rhombohedral Br1 Cl1 Zr2 [No. 160] (temperature: 900) was studied in scattering in proportion to the density of states in r²SCAN with spin-orbit coupling, where its undoped Seebeck coefficient at 900 K (scattering rate proportional to the DOS) equals 73 uV/K.